Calculated properties

Within HSE06, vanadium incorporated on the boron sublattice in c-BN (charge -1, spin 3/2, about C3v symmetry, nucleus: N with 3 B at 1.50 Å and 1 V at 1.85 Å, 1.85 Å from the atom with the most spin) is found to have an a$_{iso}$(¹⁴N) of -2.13 MHz, a ¹⁴N dipolar HFCC A$_{dip}$ (A∥ = A$_{iso}$ + 2A_dip) of 0.64 MHz, a C$_Q$(¹⁴N) of -3.48 MHz, an asymmetry parameter η of 0.00, an atomic spin population (Voronoi partitioning) of 0.046 electrons and an atomic s spin population ρ$_s$ (PAW sphere) of -0.002 electrons.
Within HSE06, Hf on Al's site next to S on N's site in wurtzite AlN (P63mc) (charge +1, spin 1/2, about Cs symmetry, nucleus: N with 3 Al at 1.86 to 1.88 Å and 1 Hf at 2.11 Å, 2.11 Å from the atom with the most spin) is found to have an a$_{iso}$(¹⁴N) of -1.17 MHz, a ¹⁴N dipolar HFCC A$_{dip}$ (A∥ = A$_{iso}$ + 2A_dip) of 2.16 MHz, a C$_Q$(¹⁴N) of -0.68 MHz, an asymmetry parameter η of 0.46, an atomic spin population (Voronoi partitioning) of 0.053 electrons and an integrated p spin density inside the atomic PAW sphere of 0.014 electrons.
The $\mathrm{Mn_{Ga}}$-$\mathrm{N_{i}}$ associate in wurtzite GaN (P6$_3$mc, No. 186) (charge 0, spin 5/2, about C1 symmetry, nucleus: N with 1 N at 1.30 Å, 1 Ga at 1.85 Å and 1 Mn at 1.89 Å, part of the defect, 1.89 Å from the atom with the most spin) was studied in HSE06 (remark: a state with opposed spins is lower; not HSE06's ground state), where its a$_{iso}$(¹⁴N) equals 3.83 MHz, its ¹⁴N dipolar HFCC A$_{dip}$ (A∥ = A$_{iso}$ + 2A_dip) equals 7.22 MHz, its C$_Q$(¹⁴N) equals -1.70 MHz, its asymmetry parameter η equals 0.65, its atomic spin population (Voronoi partitioning) equals 0.515 electrons and its atomic s spin population ρ$_s$ (PAW sphere) equals 0.012 electrons.
Within PBEsol on HSE06 geometries, Hf on Si's site next to Mg on Si's site in β-Si3N4 (P63/m) (charge -1, spin 1/2, about Cs symmetry, nucleus: N with 1 Si at 1.69 Å, 1 Hf at 1.98 Å and 1 Mg at 2.01 Å, with the most spin) is found to have an a$_{iso}$(¹⁴N) of 11.6 MHz, a ¹⁴N dipolar HFCC A$_{dip}$ (A∥ = A$_{iso}$ + 2A_dip) of 26.6 MHz, a C$_Q$(¹⁴N) of 4.39 MHz and an atomic spin population (Voronoi partitioning) of 0.568 electrons.
Within DD-PBE0 on HSE06 geometries, the $\mathrm{Sn_{Hf}}$-$\mathrm{N_{i}}$ associate in m-HfO$_2$ (charge 0, spin 1/2, about C1 symmetry, nucleus: N with 1 O at 1.32 Å, 1 Sn at 2.09 Å and 2 Hf at 2.25 to 2.41 Å, part of the defect and with the most spin) is found to have an a$_{iso}$(¹⁴N) of 17.3 MHz, a ¹⁴N dipolar HFCC A$_{dip}$ (A∥ = A$_{iso}$ + 2A_dip) of 28.7 MHz and an atomic spin population (Voronoi partitioning) of 0.535 electrons.
Within HSE06, N on O's site next to Ti on Hf's site in HfSiO4 (I41/amd) (charge 0, spin 1/2, about Cs symmetry, nucleus: N with 1 Si at 1.73 Å, 1 Ti at 2.06 Å and 1 Hf at 2.31 Å, part of the defect and with the most spin) is found to have an a$_{iso}$(¹⁴N) of 26.3 MHz, a ¹⁴N dipolar HFCC A$_{dip}$ (A∥ = A$_{iso}$ + 2A_dip) of 38.6 MHz, a C$_Q$(¹⁴N) of 5.62 MHz, an asymmetry parameter η of 0.40, an atomic spin population (Voronoi partitioning) of 0.875 electrons and an atomic s spin population ρ$_s$ (PAW sphere) of 0.020 electrons.
$\mathrm{Mn_{Si}}$ in sinoite (Si$_2$N$_2$O) (charge 0, spin 3/2, about C1 symmetry, nucleus: N with 2 Si at 1.71 to 1.72 Å and 1 Mn at 1.82 Å, 1.82 Å from the atom with the most spin) was studied in HSE06, where its a$_{iso}$(¹⁴N) equals -5.59 MHz, its ¹⁴N dipolar HFCC A$_{dip}$ (A∥ = A$_{iso}$ + 2A_dip) equals -1.67 MHz, its C$_Q$(¹⁴N) equals -2.62 MHz, its asymmetry parameter η equals 0.64, its atomic spin population (Voronoi partitioning) equals -0.005 electrons and its atomic s spin population ρ$_s$ (PAW sphere) equals -0.006 electrons.
The $\mathrm{Ga_{Zr}}$-$\mathrm{N_{O}}$ associate in monoclinic ZrO$_2$ (charge -1, spin 1/2, on the O site with 3 Zr at a mean 2.09 Å, about C1 symmetry, nucleus: N with 1 Ga at 1.98 Å and 2 Zr at 2.20 to 2.21 Å, part of the defect and with the most spin) was studied in r²SCAN on HSE06 geometries (remark: this charge is never the stable one; in a test radical the isotropic part was over 25% off the all-electron value), where its a$_{iso}$(¹⁴N) equals 48.1 MHz and its ¹⁴N dipolar HFCC A$_{dip}$ (A∥ = A$_{iso}$ + 2A_dip) equals 38.1 MHz.